Calculated properties

Within r2SCAN+rVV10, tetragonal NaAl5Ge (P4/nmm, #129) is found to have a calculated electronic band gap of 0.00 eV.

Within r2SCAN, the (103) surface of BaAu4In4 (P42/nmc) is found to have a work function φ of 3.82 eV.

Within r2SCAN+U, Pb5V3O13 (P-1) is found to have a magnetic moment of 0.00 μB/atom.

Mg3In4 (I4/mmm) was studied in r2SCAN+rVV10, where its magnetic moment equals 0.00 μB/atom.